Calculated properties

Fd-3m TiW(111) [bcc (111)] on P63mc ZnS(0001)A [4H polytype] by r2SCAN+rVV10 => smallest cross-interface atomic separation 2.34 Å, interface dipole -1.33 eV
Ccce AuSn4(010)/Pm-3m BaSnO3(100) by r2SCAN+rVV10 => smallest cross-interface atomic separation 2.13 Å, interface dipole 0.23 eV